Task: estimate the PBEsol result for the (1 0 0) surface of CaZn₂Sn₂ (I4/mmm) (t_film = 9.0 Å).
Answer: mean density of states in a window of roughly ±0.2 eV centred on EF 0.401 states/eV per atom

Task: estimate the r2SCAN result for the (0 1 0) surface of AgCu₂GaS₄ (Pmn2₁) (t_film = 12.7 Å).
Answer: average nearest-neighbor distance 2.256 Å, vertical distance between the film's topmost and bottommost nuclei 10.74 Å and smallest interatomic separation 2.189 Å